A neutral vacant Sb site in Sr4Bi2Sb (space group I-42d) (28-atom cell) was studied in r2SCAN, where its average DOS within approximately ±0.4 eV of the Fermi level equals 0.416 states/eV per atom.
MnCr2TeO8 (space group Cmmm) was studied in MS0 (remark: not the ground state; doubtful: it includes the strain energy of another functional's geometry), where its E_f equals -1.93 eV/atom.